First-principles data

[r²SCAN] SmMg2Si2 (#123): shear modulus G = 53 GPa, E = 127 GPa
[r2SCAN, against HSE06's band edges] Ca2MgO3 (#164), oxygen self-interstitial: position of the defect's donor level below E_CBM = 4.89 eV, acceptor level above the VBM = 3.48 eV, deepest defect level measured from the nearest band edge = 2.25 eV